Q: What does r²SCAN give for the (001) surface of Sr3ZnIn (space group Cmcm) (5.6 Å film)?
A: The specific surface energy is 0.51 J m⁻².

Q: What does HSE06 give for the (11-20) surface of Ge3Si2C (space group P3m1) (3.7 Å film) (remark: doubtful: it includes the strain energy of another functional's geometry)?
A: The specific surface energy is 0.72 J m⁻².

Q: What does LDA give for the (110) surface of FeRhCoGa (space group F-43m) (8.2 Å film) (remark: doubtful: it includes the strain energy of another functional's geometry)?
A: The specific surface energy is 2.43 J m⁻².

Q: What does MS1 give for the (10-10) surface of ScRuIn (space group P-62m) (10.9 Å film) (remark: doubtful: it includes the strain energy of another functional's geometry)?
A: The specific surface energy is 1.53 J m⁻².

Q: What does HSE06 give for the (11-20) surface of RhPd2In6 (space group P-3m1) (8.9 Å film) (remark: doubtful: it includes the strain energy of another functional's geometry)?
A: The specific surface energy is 0.90 J m⁻².

Q: What does r2SCAN+SOC give for a tetragonal La3Ag2Zn(110) slab (space group P4/mmm) (5.3 Å thick) (remark: doubtful: it includes the strain energy of another functional's geometry)?
A: The specific surface energy is 0.87 J m⁻².

Q: What does rMS-RPBEl give for a hexagonal Ti3AsSe3(10-10) slab (space group P6_3/m) (8.5 Å thick) (remark: doubtful: it includes the strain energy of another functional's geometry)?
A: The specific surface energy is 0.88 J m⁻².

Q: What does PET-OMat-S (machine-learned potential) give for the (001) surface of RbNa2AuO2 (space group Pnnm) (10.1 Å film)?
A: The specific surface energy is 0.54 J m⁻².

Task: estimate the SevenNet-l3i5 (machine-learned potential) result for a tetragonal La4YSe5(001) slab (space group I4/m) (9.0 Å thick).
Answer: specific surface energy 0.37 J m⁻²

Q: What does optB88-vdW give for a cubic MgCuP(110) slab (space group F-43m) (4.1 Å thick) (remark: doubtful: it includes the strain energy of another functional's geometry)?
A: The specific surface energy is 0.92 J m⁻².

Q: What does r²SCAN give for a hexagonal Ba2CuZn(10-10) slab (space group P6_3/mmc) (7.7 Å thick)?
A: The specific surface energy is 0.59 J m⁻².

Task: estimate the HSE06 result for a tetragonal TiRu5Si4(101) slab (space group P4/mmm) (8.6 Å thick) (remark: doubtful: it includes the strain energy of another functional's geometry).
Answer: specific surface energy 2.84 J m⁻²

Task: estimate the PBEsol result for a η-AuSn4(010) slab (space group Ccce) (17.6 Å thick).
Answer: specific surface energy 0.50 J m⁻²

Task: estimate the HSE06 result for the (001) surface of TaAl6 (space group I4/mmm) (14.3 Å film) (remark: doubtful: it includes the strain energy of another functional's geometry).
Answer: specific surface energy 1.21 J m⁻²

Q: What does optPBE-vdW give for a tetragonal Ni7GaP2(100) slab (space group I4/mmm) (7.2 Å thick) (remark: doubtful: it includes the strain energy of another functional's geometry)?
A: The specific surface energy is 1.72 J m⁻².

Task: estimate the PET-OMat-S (machine-learned potential) result for an orthorhombic Y3InS(100) slab (space group Cmcm) (7.8 Å thick).
Answer: specific surface energy 1.00 J m⁻²

Task: estimate the HSE06 result for the (11-20) surface of HfZr3Sb2P2 (space group P3m1) (7.6 Å film) (remark: doubtful: it includes the strain energy of another functional's geometry).
Answer: specific surface energy 1.65 J m⁻²

Q: What does PBEsol give for an orthorhombic Pb3Sn2Se5(100) slab (space group Immm) (8.5 Å thick)?
A: The specific surface energy is 0.33 J m⁻².

Task: estimate the LDA result for a tetragonal MoNiCu2(110) slab (space group P4mm) (3.7 Å thick) (remark: doubtful: it includes the strain energy of another functional's geometry).
Answer: specific surface energy 2.42 J m⁻²

Q: What does vdW-DF-cx give for a rhombohedral InSbTe2(11-20) slab (space group R3m) (10.7 Å thick) (remark: doubtful: it includes the strain energy of another functional's geometry)?
A: The specific surface energy is 0.43 J m⁻².

Q: What does BEEF-vdW give for the (100) surface of Li2InSbSe4 (space group I-4m2) (13.9 Å film) (remark: doubtful: it includes the strain energy of another functional's geometry)?
A: The specific surface energy is 0.26 J m⁻².

Q: What does EAM (force field) give for an orthorhombic Pt4Pd3(010) slab (space group Immm) (5.9 Å thick)?
A: The specific surface energy is 1.99 J m⁻².

Task: estimate the PBEsol+D3 result for a monoclinic Ga4AlN3P2(100) slab (space group C2) (7.7 Å thick) (remark: doubtful: it includes the strain energy of another functional's geometry).
Answer: specific surface energy 1.99 J m⁻²

Q: What does PBEsol give for the (001) surface of MnSb2 (space group Pa-3) (6.5 Å film)?
A: The specific surface energy is 0.34 J m⁻².